DFT results

HSE06 run on an O vacancy with added Cl near the interface of amorphous HfO2 on amorphous SiO2, 2.7 Å into the amorphous HfO2 from interface 1 (remark: one site in one model; a metastable level; involves a charge at which the stack's own anions bond to each other; this method missed its lab check) finished: transition level above valence band of amorphous HfO2 (+3/+2) = 1.04 eV
HISS run on Hf on Al's site near the interface of amorphous HfO2 on amorphous Al2O3, 1.1 Å into the amorphous Al2O3 from interface 1, at a site bonded to 5 O (remark: one site in one model; a metastable level in HSE06; not converged with the cell's size; the same calculation in HSE06 missed its lab check) finished: transition level above valence band of amorphous HfO2 (0/-1) = 5.24 eV